DFT (r2SCAN) gives a Si dangling bond (backed by three Si) near the interface of SiO2 on Si(001) under 1.5% biaxial tension (0.9 Å into the Si from interface 2, Fermi level at the VBM of Si, against H2 molecules) (remark: one site in one model; not checked against measurements) a formation energy from the H-passivated site (charge +1) of 1.46 eV, a formation energy from the H-passivated site (charge 0) of 1.05 eV and a formation energy from the H-passivated site (charge -1) of 1.66 eV. hybrid DFT (HSE06) gives the point defect Nᵢ in c-BAs (remark: a lower state may be missing; this method missed its lab check) a highest stable charge of 1 e and a lowest stable charge of -1 e. r2SCAN+rVV10 predicts that hydroxylated wurtzite ZnO(0001), with 5.6 bridging OH per nm², after adsorbing 5.5 HCl per nm² (1.08 nm² cell) (remark: a rebuilt layer, which a real surface needn't reach; from a provisional projection; the polar slab has an unscreened field) has a mean ICOHP of the intact back bonds to Zn before the modification (surface O bonded to 1 H of the added atoms) of -1.35 eV and a mean ICOHP of the intact back bonds to Zn after the modification (surface O bonded to 1 H of the added atoms) of -1.83 eV. DD-r2SCAN gives a Va_N-C_N pair in beta-Si₃N₄ (in its lowest form at each charge) (remark: the supercell may bias an open shell's anisotropy; not checked against measurements) a slope of the formation energy with tensile biaxial strain in the (001) plane (charge -1, Fermi level at the valence band top) of 7 meV/%, a slope of the formation energy with tensile strain under uniaxial stress along [100] (charge -1, Fermi level at the valence band top, minimum over orientations) of -123 meV/% and a slope of the formation energy with tensile strain under uniaxial stress along [100] (charge -1, Fermi level at the valence band top, maximum over orientations) of 114 meV/%.